Simulation summary

1. BaCu2O2 in I41/amd, +1% biaxial strain in the (001) plane: CHGNet 0.3.0 (machine-learned potential) energy relative to the unstrained structure 0.886 meV atom⁻¹, ⟨σ_∥⟩ (tension positive) 0.791 GPa
2. W2PbSrS8 in I-4, #82: r2SCAN formation energy -0.84 eV atom⁻¹
3. Mg3TiRh4 in P4/mmm, +3.6% uniaxial strain along [001]: r2SCAN cell volume per atom 14.8 A^3/atom
4. AuSe2Br6 in P-1, #2: r2SCAN+D3(BJ) electronic density of states near the Fermi level (within about 0.2 eV) 0.340 states/eV per atom